First-principles data

According to DFT-r2SCAN, Co replacing Si at the (110) twin boundary in NiSi with the MnP structure (Si-site substitution, d = 1.9 Å from the GB plane, GB area per solute 0.68 nm²) (remark: not checked against measurements) has an E_seg relative to a substitutional site in bulk NiSi (negative if bound) of -0.24 eV.